Simulation summary

| crystal | symmetry | case | functional | remark | E_surf [J/m^2] |
|---|---|---|---|---|---|
| CrGe3Te5(0001) | P3m1 | - | r²SCAN+rVV10 | - | 0.18 |
| Al2VO4(110) | P4_122 | alternative slab cut | r²SCAN+U | - | 1.84 |
| Bi2Mn3InO11(100) | Pn-3 | - | r²SCAN | - | 0.99 |
| Li5Zr6PtCu24(101) | P-4m2 | - | PBEsol | - | 1.78 |
| CuZn2CoS4(112) | I-42m | - | r²SCAN | - | 0.73 |
| Hf3BN | Pnma | (100) surface | r²SCAN | - | 2.66 |
| cubic perovskite SrNbO3(221) | Pm-3m | - | r²SCAN | - | 1.42 |
| zinc-blende GeC(100) | F-43m | - | r²SCAN | may be polar | 2.23 |
| Sb2Te3(0001) | P-3c1 | - | r²SCAN+D4 | - | 0.10 |
| scheelite-type CaZnF4(101) | - | - | r²SCAN | perhaps lowered by a distortion | 0.67 |
| CdBeTe2(100) | P4_12_12 | - | r²SCAN+rVV10 | - | 0.30 |
| Ti6Ru7Be | R-3 | (13-41) surface | r²SCAN | - | 2.93 |
| NaYIr3Si3(001) | P4/nmm | - | r²SCAN | - | 0.28 |
| TiTaFe4Al2 | P4/mmm | (103) surface | r²SCAN | - | 2.53 |
| Al8Ge(411) | I4/mmm | - | r²SCAN | - | 0.92 |
| Pt4AgAu(103) | Cm | - | r²SCAN | - | 1.35 |